Simulation summary

BiVO4 (bismuth vanadate) (space group Cmmm)
functional: PET-MAD-S 1.6 (machine-learned potential)
lowest ω_opt(Γ) (< 0 if imaginary): -432.9 cm^-1

ordered PbZr0.5Hf0.5O3 (space group Pmm2), ε_biax = +1% in the (001) plane
functional: rSCAN
calculated E_gap: 2.6 eV